Simulation summary

amorphous InGaZnO4 (cooled at 270 K/ps), O atom (bonded to 2 In and 1 Ga; 3.11 Å from the defect) at interstitial H (charge -1; as a hydroxyl; nearest metals Ga at 2.4 Å, In at 2.5 Å, Zn at 2.5 Å, In at 2.8 Å and In at 2.8 Å)
functional: r²SCAN
remark: not checked against measurements; a learned potential made the glass; metals trap two of the electrons, and in HSE06 such forms are almost never as stable as charge +1; includes a lasting rearrangement of the glass; without the cell's charged background, about 0.2 eV higher per unit of positive charge; with the core hole its sign may differ
initial-state ΔBE(O 1s) vs. the O mean in the defect-free film: -0.20 eV
initial-state O 1s core-level binding energy shift relative to the same atom in the defect-free structure: -0.02 eV